First-principles data

- Nb4FeGeSi2 (I4/mcm): PBE largest spin moment on one atom 2.230 μB
- K2MnSe2O7 (P-421m): PBE+U largest spin moment on one atom 4.580 μB
- Gd2AuP2As (Pnma): PBE+U largest spin moment on one atom 6.890 μB
- WRe3Se2Te6 (P3m1): LDA (remark: doubtful) largest spin moment on one atom 0.001 μB
- EuOs2Ga10 (Cmcm): PBE+U largest spin moment on one atom 6.710 μB
- LiMn4Co3O12 (Im-3): r2SCAN largest spin moment on one atom 3.310 μB
- Li3TiFe4O8 (P-1): r2SCAN largest spin moment on one atom 3.860 μB
- LiMn4O8 (R-3m): PBEsol largest spin moment on one atom 2.314 μB
- Sr2MnIn2O6 (I4/mmm): r2SCAN largest spin moment on one atom 3.830 μB
- YFeGeO5 (P1): r2SCAN largest spin moment on one atom 3.930 μB
- Na2Ni3VO8 (Pc): PBE+U largest spin moment on one atom 1.240 μB
- Ge2MoCrTe6, sheet, +2% biaxial strain in its plane: LDA largest spin moment on one atom 2.958 μB